Formula; Symmetry; Case; Theory; Remark; Cell volume per atom [Å3/atom]
CdZnBr2I2; Pmm2; -; r²SCAN+D4; -; 34.7
W2MoReS8; P3m1; +0.8% biaxial strain in the (11-20) plane; GFN1-xTB (tight binding); doubtful: it relaxed to a cell whose proportions differ from the given one's by over 8%; 17.5